Compound, Symmetry, System, Functional, Zero-doping thermoelectric power at room temperature common to the two scattering models [μV K⁻¹]
CaAuAs, F-43m, temperature: 300, r2SCAN, 0
Li4CeSi2, R-3m, temperature: 300, r2SCAN, 357